First-principles data

Task: estimate the rev-vdW-DF2 result for an ordered monolayer of the carboxylic acid C8H8O2 (R-COOH → RCOO* + H*, R = benzyl, H* on a surface anion) on unpassivated (110) face of rutile-structured TiO2 (areal density 2.61 nm⁻², 1-molecule supercell) (remark: not checked against measurements; sensitive to the slab's thickness).
Answer: per-molecule reaction energy ΔE_r (from the uncoated surface and gaseous reactant, ΔE_r < 0 favorable) -2.19 eV and reaction energy per unit area relative to the uncoated surface and gas-phase molecules (negative = favorable) -5.7 eV/nm²

Task: estimate the rev-vdW-DF2 result for an ordered monolayer of the thiol C8H18S (R-SH → RS* + ½ H2, R = octyl) on pristine (110) face of RuAl (areal density 5.32 nm⁻², 2-molecule supercell) (remark: not checked against measurements; r2SCAN+rVV10's magnetism here may be an artefact).
Answer: per-molecule reaction energy ΔE_r (from the uncoated surface and gaseous reactant, ΔE_r < 0 favorable) -2.57 eV, reaction energy per unit area relative to the uncoated surface and gas-phase molecules (negative = favorable) -13.7 eV/nm² and bare-substrate work function 4.95 eV